Simulation summary

crystal	symmetry	case	functional	remark	result	lab value
IrSbP	P2$_{1}$/c, monoclinic	+3% biaxial strain in the (001) plane	DFT-r2SCAN	doubtful	relative permittivity ε$_{r}$ (electronic contribution, averaged over directions) 19.20; n$_{avg}$ (long-wavelength limit, mean over directions) 4.382	-
Ra$_{2}$Mg$_{4}$Se$_{5}$S	C2, monoclinic	-	DFT-r2SCAN	-	m$_{h}$* (harmonic average over directions) 0.438 m₀; highest zone-center phonon frequency of the computed cell 297.8 cm^-1; ΔE$_{mix}$ vs. Immm RaMg$_{2}$S$_{3}$ and Immm RaMg$_{2}$Se$_{3}$ 1.625 meV per atom	-
8H-zinc sulfide	-	+1.6% biaxial strain in the (11-20) plane	DD-RSH-CAM	-	theoretical energy band gap 3.86 eV	unstrained ZnS (8H, P63mc): band gap = 3.83 eV
GaB$_{2}$P$_{3}$	Imm2, orthorhombic	-	MACE-MPA-0 (machine-learned potential)	-	formation energy per atom -0.22 eV atom⁻¹	-